ωB97X-D3(BJ) predicts that the product complex of the gas-phase ligand exchange Ru(Me-amd)2(CO)2 + Al(CH3)3 → Ru(Me-amd)(CH3)(CO)2 + Al(Me-amd)(CH3)2 (singlet; Me-amd: N,N'-dimethylacetamidinate) has a ruthenium–nitrogen distance for the bond that the reaction cleaves of 2.21 Å, a MBO of the Ru–N bond that breaks in the reaction of 0.57, an aluminum–carbon distance for the bond that the reaction cleaves of 3.86 Å, a MBO of the Al–C bond that breaks in the reaction of 0.00, a d(Ru–C) for the bond formed by the reaction of 2.10 Å and a Ru-C Mayer bond order (bond formed by the reaction) of 1.04.
ωB97X-D3(BJ) gives the reactant complex of the gas-phase ligand exchange Ru(Me-amd)2(CO)2 + Al(CH3)3 → Ru(Me-amd)(CH3)(CO)2 + Al(Me-amd)(CH3)2 (singlet; Me-amd: N,N'-dimethylacetamidinate) a ruthenium–nitrogen distance for the bond that the reaction cleaves of 2.08 Å, a MBO of the Ru–N bond that breaks in the reaction of 0.85, an aluminum–carbon distance for the bond that the reaction cleaves of 1.98 Å, a MBO of the Al–C bond that breaks in the reaction of 1.07, a d(Ru–C) for the bond formed by the reaction of 3.91 Å and a Ru-C Mayer bond order (bond formed by the reaction) of 0.00.
ωB97X-D3(BJ) gives the gas-phase protolysis Ru(C2H5)Cp(CO)2 + N2H4 → Ru(NH2NH)(C2H5)(CO)2 + CpH a d(Ru–N) of the new bond in the first product of 2.00 Å, a Mayer bond order (MBO) of the newly formed Ru–N bond in the first product of 1.11, a Hirshfeld partial charge on the Ru atom of the first product of 0.35 e, a H-C bond length in the second product (bond formed by the reaction) of 1.11 Å and a second-product Mayer bond order for the newly created H–C bond of 0.92.
ωB97X-D3(BJ) predicts that the transition state of the gas-phase ligand exchange Ru(Me-amd)2(CO)2 + BH3 → RuH(Me-amd)(CO)2 + BH2N(C(CH3)(NCH3))(CH3) (singlet path, step 2 of 2; Me-amd: N,N'-dimethylacetamidinate) has a ruthenium–nitrogen distance for the bond that the reaction cleaves of 2.23 Å, a MBO of the Ru–N bond that breaks in the reaction of 0.20, a boron–hydrogen distance for the bond that the reaction cleaves of 2.38 Å, a MBO of the B–H bond that breaks in the reaction of 0.07, a d(Ru–H) for the bond formed by the reaction of 1.61 Å and a Ru-H Mayer bond order (bond formed by the reaction) of 0.84.